Computed values

With r²SCAN+rVV10, we obtain for Li₃YAc₂Se₆ in C2/m a ⟨V_Bader⟩(Li) of 4.1 Å^3, a ⟨V_Bader⟩(Y) of 15.3 Å^3, a ⟨V_Bader⟩(Ac) of 25.0 Å^3 and a ⟨V_Bader⟩(Se) of 37.0 Å^3.

Calculations on ordered Mg₀.₅Cd₀.₅Te in R3m with r²SCAN+rVV10 yield a ⟨V_Bader⟩(Mg) of 7.6 Å^3, a ⟨V_Bader⟩(Cd) of 24.4 Å^3 and a ⟨V_Bader⟩(Te) of 51.9 Å^3.

Calculations on BaFe₄Ti₂O₁₁ in C2/c with r²SCAN+U yield a ⟨V_Bader⟩(Ba) of 21.1 Å^3, a ⟨V_Bader⟩(Fe) of 7.7 Å^3, a ⟨V_Bader⟩(Ti) of 7.2 Å^3 and a ⟨V_Bader⟩(O) of 12.2 Å^3.

Calculations on Pd₂PtSi in Fmmm with r²SCAN yield a ⟨V_Bader⟩(Pd) of 15.1 Å^3, a ⟨V_Bader⟩(Pt) of 17.9 Å^3 and a ⟨V_Bader⟩(Si) of 9.8 Å^3.